Computed values

O6Sn5Zn (Pmm2), sheet, 2 layers by r2SCAN+rVV10 (remark: doubtful) -> EA 3.00 eV
AsPSiZn (R3m), (11-20) surface, 3.9 Å film by PBE+D3 -> EA 4.42 eV
ordered AlP0.5As0.5 (Pmn2_1), (100) surface, 5.9 Å film by rSCAN -> EA 5.20 eV
MgO, (110) surface, 6.0 Å film by HSE06@PBE -> EA 2.45 eV [measured: MgO (Fm-3m): electron affinity = 1 eV]
cubic CdS (F-43m), (110) surface, 14.5 Å film by PBE+D3 -> EA 4.55 eV [measured: CdS (P63mc): electron affinity = 4.5 eV]
ordered Mg0.5Zn0.5Se (P3m1), (11-20) surface, 8.3 Å film by PBE0@PBE -> EA 2.98 eV
ordered Sr0.5Ca0.5Te (P4/mmm), (110) surface, 16.2 Å film by DFT (r2SCAN) -> EA 2.57 eV
cubic SrF2 (Fm-3m), (110) surface, 8.2 Å film by HSE06@PBE -> EA 0.82 eV
Ga2Al3P3As2 (R3m), (11-20) surface, 4.0 Å film by DFT-PBE -> EA 3.71 eV
O5Ta2 (Pmmn), (010) surface, 6.6 Å film by PW91 -> EA 3.62 eV [measured: O5Ta2 (phase not stated): electron affinity = 3.3 eV]
WSSe (P-3m1), sheet, 2 layers by DFT-PBE -> EA 3.37 eV
AlAsAuBr (Cc), (010) surface, 18.2 Å film by DFT-PBEsol -> EA 3.59 eV